Calculated properties

Within r²SCAN+rVV10, CuRuO5 (copper ruthenium oxide) (C2/c) (remark: the magnetic order is undecided) is found to have a max. atomic moment of 0.30 μB, a μ_0M_s of 0.05 T, an abs((N_↑ − N_↓)/(N_↑ + N_↓)) at EF of 40 % and a FM stabilisation energy against the most favourable competing order of 1 meV per magnetic atom.